Simulation summary

PET-MAD-S 1.6 (machine-learned potential) gives In₃Cu₂ in C2/m a lowest optical phonon at the zone centre (negative if imaginary) of 38.15 cm⁻¹. PET-OMat-S (machine-learned potential) gives TaGaC₂ in P6₃mc a lowest optical phonon at the zone centre (negative if imaginary) of 53.16 cm⁻¹. PET-OMat-S (machine-learned potential) gives Ga₂InAs₂Sb in Imm2 a lowest optical phonon at the zone centre (negative if imaginary) of 49.40 cm⁻¹. PBE predicts that NaGe2 in P-3m1 (on the lattice of SrGe2) has a lowest optical phonon at the zone centre (negative if imaginary) of 88.77 cm⁻¹. MACE-MPA-0 (machine-learned potential) predicts that V₂Ta Laves phase in Fd3̄m has a lowest optical phonon at the zone centre (negative if imaginary) of 130.9 cm⁻¹. PET-OMat-S (machine-learned potential) gives Sc4Ru2InAl in Pmmm a lowest optical phonon at the zone centre (negative if imaginary) of 76.87 cm⁻¹. PBEsol gives Ru₃ZrC in Pm3̄m (at p = 4 GPa) a lowest optical phonon at the zone centre (negative if imaginary) of 167.7 cm⁻¹. PBEsol gives Al₆PAs₂Sb₃ in P3m1 a lowest optical phonon at the zone centre (negative if imaginary) of 35.13 cm⁻¹. LDA gives a 2D slab of tantalum disulfide a lowest optical phonon at the zone centre (negative if imaginary) of 227.1 cm⁻¹. SevenNet-l3i5+D3(BJ) (machine-learned potential) gives KNbCl6 in F-43m (+1.6% biaxial strain in the (001) plane) a lowest optical phonon at the zone centre (negative if imaginary) of -28.97 cm⁻¹. PBEsol predicts that L12 Ru₃Nb (-2.4% isotropic strain within the (001) plane) has a lowest optical phonon at the zone centre (negative if imaginary) of 146.1 cm⁻¹. MACE-MPA-0 (machine-learned potential) gives Pb2ZrTiO6 in Amm2 (remark: doubtful: it relaxed to a cell whose proportions differ from the given one's by over 8%) a lowest optical phonon at the zone centre (negative if imaginary) of 36.81 cm⁻¹. PBEsol gives AlNbTiC in P6̄m2 (uniaxial [0001] strain of +2%) a lowest optical phonon at the zone centre (negative if imaginary) of 85.33 cm⁻¹. PBE predicts that Al₃SbAs₂ in P3m1 has a lowest optical phonon at the zone centre (negative if imaginary) of 53.21 cm⁻¹. PBE predicts that Sr₂Cs₂Cl₃I₃ in P4̄m2 has a lowest optical phonon at the zone centre (negative if imaginary) of -25.18 cm⁻¹, a mean electronic relative permittivity of 2.806, a long-wavelength refractive index (mean over directions) of 1.675 and a birefringence (extraordinary less ordinary index) of 0.003. PET-MAD-S 1.6 (machine-learned potential) predicts that galena (lead sulfide) (shear strain of +2.4% between the [001] and [110] directions) has a lowest optical phonon at the zone centre (negative if imaginary) of 66.89 cm⁻¹.